Within r²SCAN, for the best-conducting or the mean polarisation, CaNd3Sc4Te8 (space group P6_3mc, no. 186) (remark: above a zero of ε1 at 1.97 eV that is too damped to count) is found to have an energy of the lowest plasmon for the best-conducting or the mean polarisation of 15.50 eV. Al2WCl2 (space group I4/mmm, no. 139) was studied in r²SCAN, for the best-conducting or the mean polarisation (remark: above a zero of ε1 at 1.28 eV that is too damped to count), where its energy of the lowest plasmon for the best-conducting or the mean polarisation equals 21.02 eV. Ge4NbWN8 (space group Pmma) was studied in r²SCAN, for the best-conducting or the mean polarisation, where its energy of the lowest plasmon for the best-conducting or the mean polarisation equals 0.91 eV. Within r²SCAN, for the best-conducting or the mean polarisation, K3SrSi8 (space group P6/mmm, no. 191) is found to have an energy of the lowest plasmon for the best-conducting or the mean polarisation of 2.06 eV. Na3IrB (space group P4/nmm, no. 129) was studied in r²SCAN, for the best-conducting or the mean polarisation (remark: above a zero of ε1 at 3.34 eV that is too damped to count), where its energy of the lowest plasmon for the best-conducting or the mean polarisation equals 8.67 eV. Within r²SCAN, for the best-conducting or the mean polarisation, CaNiIn2 (space group Cmcm, no. 63) (remark: above a zero of ε1 at 1.98 eV that is too damped to count) is found to have an energy of the lowest plasmon for the best-conducting or the mean polarisation of 11.94 eV. Within r²SCAN, for the best-conducting or the mean polarisation, CaLa3Te4 (space group Pm-3m) (remark: above a zero of ε1 at 1.66 eV that is too damped to count) is found to have an energy of the lowest plasmon for the best-conducting or the mean polarisation of 9.99 eV. Within PBEsol, for the best-conducting or the mean polarisation, Sc3S4 (space group Cmmm, no. 65) (wavelength: 1064, thickness: 10) is found to have an energy of the lowest plasmon for the best-conducting or the mean polarisation of 1.32 eV.